Computed values

Calculations on the rhodium iridium germanide RhIrGe4 in #15 with r2SCAN yield a hyperbolic bandwidth of 0.00 eV and an average interband dielectric loss factor ε″ over the 800–2500 nm band of 32.